Simulation summary

Within GGA-PBEsol, ordered Hf₀.₂₅Ti₀.₇₅O₂ [C222] (+1.5% axial strain in the [100] direction) is found to have an a of 5.478 Å, a lattice parameter b of 9.782 Å, a lattice parameter c of 5.367 Å, a density of 5.197 g/cm3, an average nearest-neighbour interatomic distance of 1.943 Å and a minimum distance from Ti to its nearest neighbors of 1.917 Å.
Within GGA-PBEsol, IrTiO₄ [Cmmm] is found to have an a of 6.403 Å, a lattice parameter b of 6.442 Å, a lattice parameter c of 3.058 Å, a density of 8.007 g/cm3, an average nearest-neighbour interatomic distance of 1.968 Å and a minimum distance from Ti to its nearest neighbors of 1.966 Å.
Within r²SCAN, PbSi5Ge6 [P3m1] (-1.5% uniaxial strain along [0001]) is found to have an a of 3.983 Å, a lattice parameter c of 19.65 Å, a density of 4.817 g/cm3, an average nearest-neighbour interatomic distance of 2.412 Å, a minimum distance from Si to its nearest neighbors of 2.364 Å and a distance from Si to its farthest first-shell neighbor of 2.423 Å.
Ni₂LiNaF₇ [C2/m] was studied in PBE+U, where its a equals 12.60 Å, its lattice parameter b equals 7.099 Å, its lattice parameter c equals 7.529 Å and its β angle of the conventional unit cell equals 126.5 degrees.